DFT results

Compound  Case  Functional  Remark  Isotropic ²⁵Mg hyperfine coupling a [MHz]  Axial ²⁵Mg hyperfine coupling b (A∥ = a + 2b) [MHz]
magnesium monoxide (MgO)  N_O–Na_Mg, charge +1, spin 1/2, about Cs symmetry, nucleus: Mg with 5 O at 1.92 to 2.17 Å and 1 N at 1.96 Å, 1.96 Å from the atom with the most spin  PBEsol on HSE06 geometries  this charge is never the stable one; the isotropic part lacks core polarization  2.37  -0.27